[RPBE at r2SCAN's lattice] monoclinic zirconia, H_{i}–V_{O}, charge +1, at a 3-fold site of O, C1 symmetry (remark: the H fills the vacancy): ⟨d(H–Zr)⟩ over 3 Zr neighbors of the defect H = 2.163 angstrom